First-principles data

With r2SCAN, we obtain for a nearest-neighbor Cd_In–P_In pair in cubic InP (F-43m, cubic) (charge +1, Cs symmetry, atom: the defect's P, with 4 P as neighbours) (remark: further local modes may be missing) an on-site force constant (stiffest axis, with all other atoms held) of 12.5 eV/Å², an on-site force constant (middle axis, with all other atoms held) of 11.4 eV/Å² and an on-site force constant (softest axis, with all other atoms held) of 11.3 eV/Å².
With r2SCAN, we obtain for a nearest-neighbor Si_Al–N_i pair in 2H-AlN (charge 0, Cs symmetry, atom: the defect's Si, with 4 N as neighbours) an on-site force constant (stiffest axis, with all other atoms held) of 47.9 eV/Å², an on-site force constant (middle axis, with all other atoms held) of 31.8 eV/Å² and an on-site force constant (softest axis, with all other atoms held) of 29.9 eV/Å².
Calculations on N_Ga in α-GaN (charge +3, Cs symmetry, atom: the defect's N, with 3 N as neighbours) with r2SCAN yield an on-site force constant (stiffest axis, with all other atoms held) of 46.3 eV/Å², an on-site force constant (middle axis, with all other atoms held) of 33.1 eV/Å² and an on-site force constant (softest axis, with all other atoms held) of 21.4 eV/Å².